Relaxed structures from a DFT study of an O vacancy near the interface of orthorhombic Hf0.5Zr0.5O2(100) on amorphous Al2O3

They can include metastable forms and reference structures, such as a clean host or a free molecule. Learned potentials proposed many of the starting structures, and made any amorphous part.

A periodic cell (Al108Hf50O361Zr50, charge -1, net moment 1 μB), relaxed in HSE06:
569
Lattice="11.3553 11.343 0 -11.2586 11.343 0 0 0 24.4208" pbc="T T T"
O -7.696 8.177 0.121
O 3.605 8.199 0.097
O -3.771 8.666 0.106
O 7.533 8.666 0.1
O -6.829 10.777 0.097
O 4.475 10.787 0.099
O -5.06 12.946 0.104
O 6.255 12.943 0.095
O -4.149 15.315 0.064
O 7.159 15.312 0.066
O 1.38 3.406 0.169
O -2.687 6.101 0.171
O 1.432 14.734 0.173
O -6.561 15.833 0.242
O 4.748 15.838 0.231
O -2.633 17.445 0.172
O -1.227 10.079 0.412
O 10.073 10.069 0.39
O -0.182 6.45 0.5
O -9.505 10.997 0.522
O 1.793 10.982 0.53
O -2.3 13.523 0.478
O 9.012 13.529 0.48
O -0.125 17.797 0.513
Zr 6.398 11.115 0.947
Zr -4.902 11.118 0.951
Zr 4.098 6.412 1.062
Zr -9.358 13.004 1.14
Zr 1.958 12.98 1.145
Zr 4.196 17.73 1.057
Zr -2.429 4.255 1.151
Zr -2.393 15.589 1.155
Zr -0.164 19.649 1.231
Hf 1.089 5.118 1.406
Zr -0.072 8.271 1.363
Hf 1.122 16.402 1.421
Hf -3.73 7.221 1.513
Hf -8.071 9.739 1.462
Hf 3.218 9.727 1.469
Hf -1.396 11.947 1.54
Hf 9.908 11.958 1.549
Hf -5.732 14.395 1.469
Hf 5.589 14.393 1.461
Hf -3.725 18.545 1.501
O -7.489 13.167 1.809
O 3.833 13.193 1.799
O -3.167 10.959 1.97
O 8.149 10.955 1.955
O -0.652 4.08 2.085
O -0.613 15.392 2.079
O 1.576 19.955 2.074
O -5.374 6.202 2.235
O 5.908 6.177 2.236
O -1.816 19.265 2.416
O 0.406 1.141 2.487
O -1.857 7.925 2.456
O -6.232 10.22 2.467
O 5.083 10.226 2.465
O 0.448 12.486 2.467
O 2.839 16.988 2.522
O 2.836 5.58 2.55
O -3.953 14.756 2.562
O 7.353 14.765 2.567
O -7.461 8.006 2.738
O 3.842 8.039 2.695
O -5.212 12.562 2.712
O 6.111 12.57 2.701
O 1.617 3.392 2.791
O -2.946 5.668 2.799
O 1.67 14.739 2.79
O -2.903 17.014 2.795
O -0.774 10.292 2.878
O -0.718 21.639 2.876
O 0.334 6.513 3.046
O 7.091 8.548 3.091
O -4.216 8.556 3.106
O -8.666 10.947 3.123
O 2.67 11.01 3.09
O 0.424 17.763 3.09
O -1.871 13.118 3.204
O 9.441 13.131 3.197
O -6.367 15.268 3.242
O 4.929 15.309 3.212
Zr 2.088 7.444 3.671
Zr -2.52 9.658 3.709
Zr 8.781 9.65 3.7
Zr -6.919 11.983 3.725
Zr 4.407 11.991 3.714
Zr -0.163 2.901 3.77
Zr -0.116 14.209 3.778
Zr 2.154 18.774 3.785
Zr -4.722 5.136 3.858
Zr -4.683 16.47 3.858
Hf 3.063 4.091 4.121
Hf -1.451 6.396 4.08
Hf -5.986 8.655 4.087
Hf 5.316 8.662 4.084
Hf 0.827 10.819 4.06
Hf -10.512 10.899 4.1
Hf -3.703 13.187 4.072
Hf 7.611 13.199 4.076
Hf 3.12 15.429 4.113
Hf -1.379 17.706 4.072
O -3.58 11.122 4.641
O 7.742 11.127 4.628
O -8.074 13.36 4.641
O 3.258 13.38 4.634
O -1.291 4.35 4.665
O -5.859 6.622 4.706
O 5.459 6.627 4.701
O 0.932 8.842 4.671
O -1.237 15.68 4.665
O 1.001 20.206 4.653
O 0.15 1.285 5.123
O 2.404 5.828 5.136
O -2.109 8.112 5.112
O -6.617 10.396 5.12
O 4.708 10.407 5.111
O 0.218 12.602 5.102
O 2.462 17.17 5.122
O -2.036 19.444 5.081
O -4.31 14.878 5.185
O 6.992 14.888 5.184
O 1.313 3.545 5.412
O -3.214 5.839 5.381
O -7.751 8.126 5.386
O 3.588 8.14 5.374
O -0.929 10.36 5.448
O -5.449 12.643 5.38
O 5.874 12.65 5.377
O 1.368 14.883 5.411
O -3.155 17.172 5.379
O -0.871 21.712 5.451
O -0.198 6.572 5.812
O -4.688 8.864 5.807
O 6.644 8.873 5.786
O -9.216 11.092 5.836
O 2.115 11.082 5.813
O -2.396 13.378 5.819
O 8.903 13.384 5.822
O -6.9 15.653 5.842
O 4.404 15.653 5.839
O -0.123 17.918 5.806
Zr -2.551 4.093 6.405
Zr 4.212 6.377 6.386
Zr -0.293 8.628 6.405
Zr -4.795 10.903 6.391
Zr 6.516 10.906 6.382
Zr -9.306 13.13 6.402
Zr 2.003 13.11 6.382
Zr -2.507 15.425 6.404
Zr 4.278 17.711 6.405
Zr -0.249 19.972 6.4
Hf 0.973 5.158 6.709
Hf -3.543 7.431 6.718
Hf -8.048 9.701 6.743
Hf 3.268 9.692 6.732
Hf -1.267 11.953 6.707
Hf 10.03 11.963 6.721
Hf -5.764 14.222 6.742
Hf 5.545 14.223 6.743
Hf 1.014 16.484 6.72
Hf -3.501 18.764 6.705
O -0.725 3.997 7.307
O -5.23 6.275 7.262
O 6.073 6.276 7.255
O 1.539 8.603 7.311
O -2.992 10.835 7.32
O 8.316 10.838 7.317
O -7.477 13.07 7.31
O 3.832 13.07 7.304
O -0.678 15.341 7.308
O 1.581 19.942 7.306
O 0.456 1.117 7.732
O 2.738 5.672 7.717
O 0.508 12.458 7.719
O 2.78 17.015 7.706
O -1.784 7.959 7.777
O -6.259 10.212 7.8
O 5.057 10.21 7.79
O -3.994 14.759 7.754
O 7.314 14.763 7.757
O -1.736 19.299 7.756
O -2.857 5.68 7.989
O -7.41 7.962 8.008
O 3.899 7.961 8.006
O -0.659 10.208 8.04
O -5.115 12.5 8.044
O 6.193 12.503 8.04
O -2.81 17.02 7.986
O -0.614 21.549 8.041
O 1.614 3.396 8.054
O 1.66 14.739 8.057
O 0.388 6.309 8.448
O 7.173 8.526 8.447
O 0.434 17.648 8.447
O -4.135 8.531 8.457
O -8.613 10.821 8.501
O 2.699 10.823 8.495
O -1.845 13.12 8.478
O 9.46 13.122 8.481
O -6.349 15.327 8.494
O 4.956 15.334 8.489
Zr -0.193 2.871 9.042
Zr -4.675 5.162 9.01
Zr 2.128 7.386 9.007
Zr -6.866 11.929 9.046
Zr 4.441 11.927 9.039
Zr -0.145 14.207 9.041
Zr -4.63 16.506 9.003
Zr 2.173 18.728 9.007
Zr -2.453 9.717 9.08
Zr 8.848 9.713 9.077
Hf -10.478 10.818 9.297
Hf 0.836 10.814 9.293
Hf -1.371 17.735 9.346
Hf 3.104 4.011 9.361
Hf -1.416 6.398 9.351
Hf -5.918 8.58 9.407
Hf 5.391 8.577 9.4
Hf -3.641 13.195 9.412
Hf 7.662 13.198 9.415
Hf 3.152 15.348 9.362
O -5.919 6.541 9.835
O 5.388 6.54 9.833
O 0.951 8.815 9.931
O -8.047 13.318 9.949
O 3.264 13.316 9.948
O 1 20.158 9.928
O -1.222 4.373 10
O -3.577 11.176 9.986
O 7.731 11.176 9.979
O -1.17 15.715 9.999
O 2.46 5.736 10.245
O 2.51 17.079 10.239
O 0.208 1.196 10.299
O 0.266 12.537 10.29
O -4.211 14.937 10.335
O 7.089 14.938 10.342
O -1.998 8.123 10.423
O -1.947 19.462 10.412
O -3.231 5.89 10.547
O -6.554 10.338 10.514
O 4.756 10.335 10.508
O -3.182 17.232 10.543
O -0.986 10.438 10.637
O 10.319 10.435 10.635
O 1.317 3.484 10.719
O -7.77 8.064 10.67
O 3.538 8.064 10.668
O -5.509 12.695 10.722
O 5.801 12.694 10.718
O 1.369 14.825 10.722
O -4.519 8.901 11.012
O 6.795 8.902 11.003
O -0.175 6.62 11.178
O -9.185 10.93 11.198
O 2.126 10.928 11.197
O -2.351 13.372 11.162
O 8.95 13.373 11.164
O -6.884 15.585 11.235
O 4.422 15.584 11.233
O -0.125 17.962 11.174
Zr -9.379 12.906 11.526
Zr 1.93 12.904 11.526
Zr 4.108 6.281 11.639
Zr -2.628 15.505 11.647
Zr 4.156 17.623 11.638
Zr -0.19 20.102 11.647
Zr -2.675 4.164 11.651
Zr -0.239 8.761 11.651
Zr -4.785 10.863 11.701
Zr 6.524 10.863 11.696
Hf 0.805 5.061 11.885
Hf 0.851 16.402 11.884
Hf -3.427 7.42 11.963
Hf -3.378 18.762 11.958
Hf -7.912 9.543 12.119
Hf 3.397 9.542 12.117
Hf -1.245 11.958 12.175
Hf 10.064 11.96 12.172
Hf -5.936 14.073 12.226
Hf 5.376 14.074 12.222
O -5.4 6.844 12.345
O 5.907 6.85 12.341
O -0.85 4.133 12.656
O 2.355 5.935 12.733
O -2.862 10.688 12.716
O 8.445 10.688 12.711
O -0.803 15.476 12.656
O 2.402 17.278 12.729
O 1.509 8.542 12.796
O -7.848 13.326 12.77
O 3.462 13.328 12.766
O 1.557 19.884 12.793
O 0.39 1.65 12.926
O 0.437 12.993 12.923
O -4.158 14.723 12.958
O 7.15 14.725 12.962
O -2.99 5.71 13.1
O -1.625 8.091 13.132
O -0.183 10.359 13.115
O -2.943 17.052 13.094
O -1.577 19.432 13.125
O -0.136 21.701 13.113
O -6.1 9.793 13.191
O 5.21 9.791 13.186
O -5.155 12.252 13.215
O 6.151 12.252 13.211
O -7.488 7.707 13.438
O 3.819 7.708 13.437
O -3.914 8.259 13.832
O 7.395 8.257 13.83
O -1.874 1.98 13.903
Al -0.337 2.989 13.944
O 1.367 3.881 13.915
Al -5.675 7.806 13.894
Al 5.632 7.81 13.89
O -8.433 10.44 13.907
O 2.875 10.441 13.906
O -1.826 13.323 13.903
Al -0.29 14.332 13.942
O 1.416 15.222 13.914
Al 2.16 18.509 14.05
Al 2.112 7.167 14.052
Al -2.628 9.51 14.083
Al 8.679 9.51 14.076
O -6.851 15.143 14.148
O 4.457 15.147 14.145
Al 2.884 2.905 14.197
Al 1.204 9.915 14.198
Al 2.936 14.25 14.193
Al 1.251 21.258 14.196
Al -3.339 14.071 14.357
Al 7.972 14.074 14.359
O 0.313 6.381 14.475
O 0.361 17.722 14.471
Al -3.619 5.744 14.749
Al -1.127 7.362 14.743
Al -3.575 17.088 14.741
Al -1.08 18.702 14.736
O -5.373 6.083 14.797
O 5.931 6.084 14.791
Al -4.855 11.666 14.842
Al 6.453 11.668 14.838
Al -7.088 9.944 15.012
Al 4.219 9.945 15.012
Al 4.475 5.179 15.204
Al 4.523 16.523 15.206
O 1.589 8.429 15.296
O -3.523 10.547 15.272
O 7.783 10.547 15.264
O 1.635 19.77 15.293
O -3.205 4.141 15.415
Al 0.965 4.971 15.406
O 2.758 5.822 15.358
O -1.266 9.058 15.405
O -3.162 15.486 15.407
Al 1.015 16.314 15.404
O 2.805 17.163 15.356
O -1.22 20.397 15.398
O -6.027 8.524 15.497
O 5.279 8.526 15.495
O -4.247 13.145 15.492
O 7.059 13.148 15.489
O -0.499 3.873 15.59
O -10.529 10.972 15.641
O 0.78 10.973 15.644
O -8.926 13.444 15.557
O 2.39 13.442 15.553
O -0.452 15.22 15.586
O -2.385 6.608 15.736
O -2.337 17.947 15.731
O -6.237 11.316 15.811
O 5.071 11.318 15.807
O -8.06 9.928 16.533
O 3.247 9.934 16.533
Al -9.605 12.241 16.516
Al 1.713 12.24 16.513
Al -0.285 9.961 16.596
Al -0.24 21.303 16.589
Al -1.933 3.986 16.663
Al -1.89 15.336 16.652
O 4.445 4.902 16.957
Al -5.18 8.149 17.005
Al 6.122 8.149 17.004
Al 2.213 8.642 16.957
Al -3.089 10.304 16.967
Al 8.213 10.302 16.959
O 4.492 16.246 16.96
Al 2.26 19.98 16.954
O 1.166 5.238 17.226
Al -3.923 13.331 17.188
Al 7.383 13.333 17.184
O 1.213 16.576 17.226
O -2.223 2.324 17.283
O -3.446 8.63 17.336
O 7.858 8.628 17.331
O -2.172 13.673 17.269
O -4.654 6.462 17.436
O -1.486 10.905 17.446
O 9.815 10.896 17.441
O -4.608 17.805 17.432
Al 2.92 5.667 17.482
Al -6.964 10.997 17.499
Al 4.347 11 17.497
Al 2.967 17.005 17.489
Al -2.746 6.881 17.687
Al -2.702 18.222 17.675
O 0.465 1.369 17.761
O 3.093 7.385 17.778
O 0.721 9.168 17.82
O -3.942 11.642 17.766
O 7.354 11.64 17.753
O 0.526 12.724 17.756
O 3.133 18.723 17.782
O 0.765 20.507 17.814
O -5.959 9.416 17.936
O 5.35 9.422 17.935
O -8.472 11.971 17.856
O 2.84 11.974 17.859
O -4.805 14.577 17.868
O 6.499 14.575 17.87
Al -5.319 16.205 17.914
Al 5.989 16.206 17.915
O -2.308 5.081 17.991
O -2.268 16.422 17.987
Al -1.141 12.549 18.195
Al 10.153 12.532 18.221
O -0.975 7.157 18.269
O -0.932 18.494 18.266
Al 0.214 5.857 18.601
Al 0.258 17.193 18.6
O -6.197 11.647 19.002
O 5.111 11.654 19.002
Al -9.618 12.418 19.179
Al 1.69 12.417 19.18
O 3.105 5.341 19.3
Al 0.047 8.339 19.326
O 3.149 16.682 19.309
Al 0.091 19.678 19.313
O 1.218 7.002 19.491
Al -4.37 11.447 19.477
Al 6.937 11.456 19.466
O 1.258 18.337 19.494
Al -6.311 9.212 19.621
Al 5 9.217 19.621
O 1.669 2.833 19.744
O -3.318 6.807 19.728
O -5.398 16.278 19.681
O 5.91 16.281 19.68
O -3.278 18.144 19.728
O -1.119 2.111 19.776
O -0.453 4.732 19.779
Al 3.057 7.242 19.768
O -8.088 9.194 19.848
O -1.081 13.436 19.767
O 1.714 14.175 19.754
O -0.414 16.063 19.773
Al 3.1 18.582 19.772
O -6.316 7.472 19.874
O 4.997 7.477 19.866
O 3.223 9.2 19.852
Al -2.263 5.141 19.971
O -10.781 11.18 19.991
O 0.526 11.174 19.989
O 8.818 11.517 20.019
Al -2.223 16.477 19.962
O -1.471 8.906 20.146
O -2.511 11.499 20.071
O -1.428 20.243 20.146
Al 3.044 3.874 20.242
O -3.189 3.702 20.318
Al -4.992 6.459 20.35
O -6.816 14.175 20.341
O 4.49 14.179 20.347
O -3.143 15.038 20.319
Al 3.087 15.219 20.257
Al 0.079 3.196 20.414
Al 6.307 6.455 20.355
O -4.908 10.019 20.365
O 6.41 10.027 20.36
Al 4.485 12.422 20.448
O -4.466 12.979 20.361
O 6.852 12.98 20.362
Al 0.115 14.527 20.41
O -8.496 11.878 20.509
O 2.807 11.88 20.511
Al -6.815 12.418 20.451
Al -4.991 14.724 20.499
Al 6.32 14.727 20.496
Al -2.676 13.306 20.645
Al 8.64 13.32 20.64
Al -1.065 10.589 20.685
Al 10.242 10.59 20.67
Al -9.251 10.235 20.756
Al 2.049 10.235 20.76
O 0.83 8.929 21.007
O 0.872 20.278 20.979
Al -2.387 7.702 21.169
Al -2.352 19.037 21.155
O -1.985 5.989 21.576
O -1.937 17.331 21.57
O 3.046 7.168 21.794
O 3.083 18.512 21.815
O 2.496 4.29 21.923
O 2.542 15.632 21.945
O -3.569 8.718 22.044
O 7.737 8.707 22.037
O -6.26 11.636 21.973
O 5.04 11.64 21.968
O 0.207 2.757 22.123
O -4.881 6.257 22.085
Al -4.978 10.288 22.122
Al 6.314 10.3 22.113
O 0.246 14.096 22.121
O -4.847 17.598 22.092
O -5.029 14.868 22.305
O 6.287 14.869 22.302
O 0.472 6.363 22.447
O -8.524 10.093 22.424
O 2.773 10.095 22.428
O -0.991 10.546 22.435
O 10.285 10.56 22.421
O -2.532 13.406 22.408
O 8.782 13.405 22.406
O 0.513 17.698 22.45
Al 0.315 19.456 22.418
Al 0.276 8.121 22.463
O 5.293 8.894 22.55
Al 2.128 5.901 22.628
O -6.011 8.888 22.567
Al 2.171 17.243 22.656
Al -7.713 8.551 22.814
Al 3.592 8.553 22.795
Al 1.781 2.986 22.924
O -1.446 7.987 22.881
Al 1.819 14.315 22.923
O -1.398 19.325 22.901
Al -4.711 7.779 23.12
Al 6.584 7.781 23.119
Al -7.624 11.485 23.113
Al 3.68 11.482 23.111
Al -1.242 6.01 23.313
Al -1.203 17.338 23.302
Al -1.127 2.472 23.423
Al -2.447 9.565 23.45
Al 8.835 9.573 23.416
O -3.884 10.861 23.417
O 7.417 10.86 23.4
O -8.538 12.946 23.392
O 2.762 12.936 23.394
Al -3.96 13.846 23.42
Al -1.085 13.806 23.427
Al 7.356 13.847 23.417
Al -5.219 16.329 23.432
Al 6.108 16.332 23.421
O -1.28 4.223 23.78
O -1.225 15.562 23.785
O 0.853 20.28 23.841
Al 0.284 22.019 23.833
O 0.817 8.904 23.92
Al 0.232 10.656 23.866
O -0.183 1.094 24.237
O -0.129 12.437 24.235
O 2.448 5.802 24.341
O -5.396 6.684 24.334
O 5.901 6.695 24.345
O 2.471 17.171 24.381
